Computed values

Task: estimate the B1WC result for Pb4CdS5 (space group R-3m).
Answer: calculated band gap 1.0 eV

Q: What does hybrid DFT (HSE06) give for rhombohedral Ba4HIN2 (space group #166)?
A: The Debye temperature ΘD from the average sound velocity is 205.9 K.

Task: estimate the DFT (r2SCAN) result for rhombohedral Cl6Na2PbSn (space group #146) (-2% uniaxial strain along [0001]) (remark: without LO-TO splitting).
Answer: highest optical phonon frequency at Γ 231 cm⁻¹

Q: What does DFT (r2SCAN) give for monoclinic Ba2CdMgSe6Zn2 (space group #12) (remark: doubtful)?
A: The hole effective mass (harmonic mean over directions) is 1.039 mₑ.

Q: What does DFT (r2SCAN) give for trigonal Al5AsInSb5 (space group #156) (+3% biaxial strain in the (11-20) plane, other dimensions held)?
A: The lowest ω_opt(Γ) (< 0 if imaginary) is 32.78 cm⁻¹.

Task: estimate the AM05 result for Zn2Mg2SeTe3 (space group R3m) (-2% uniaxial strain along [11-20]).
Answer: E_strain 2.298 meV atom⁻¹ and stress along the uniaxial loading direction (positive for tension) -1.146 GPa

Q: What does DFT (r2SCAN) give for tetragonal ordered Ga0.2Sc0.8N (space group #82)?
A: The hole effective mass (harmonic mean over directions) is 2.734 mₑ and the highest Γ-point phonon frequency of the simulation cell is 608.5 cm⁻¹.

Q: What does DFT (r2SCAN) give for Cs3Na3P2 (space group R-3m) (remark: doubtful)?
A: The hole effective mass (harmonic mean over directions) is 1.827 mₑ.

Q: What does DFT (r2SCAN) give for tetragonal AgRh5 (space group #123) (at 4 GPa) (remark: without LO-TO splitting)?
A: The highest optical phonon frequency at Γ is 241 cm⁻¹.

Task: estimate the DFT (r2SCAN) result for tetragonal MoNi2Ru (space group #119).
Answer: enthalpy of formation 0.0 eV atom⁻¹

Task: estimate the optB88-vdW result for YHfSb (space group P4/nmm).
Answer: calculated band gap 0.0 eV

Task: estimate the vdW-DF-cx result for hexagonal AgLiLu (space group #189).
Answer: average DOS within approximately ±0.4 eV of the Fermi level 0.760 states/eV per atom